First-principles data

PW6B95-D3(BJ)//ωB97X-D3(BJ) gives the gas-phase protolysis Rh(C2H4)2(acac) + CH3OH → Rh(C2H4)2(CH3O) + Hacac (Hacac: acetylacetone (enol), acac: acetylacetonate) (remark: the same calculation in ωB97M-V missed its lab check on transition metals' reaction enthalpies) a Δ<sub>r</sub>H(298 K) of 129.1 kJ mol⁻¹.